According to r²SCAN, Gd2O2(OH)Cl [Pm] has a magnetic moment of 0.00 μ_B/atom.
According to r²SCAN+rVV10, ThZnPN [P4/nmm] has a magnetic moment of 0.00 μ_B/atom.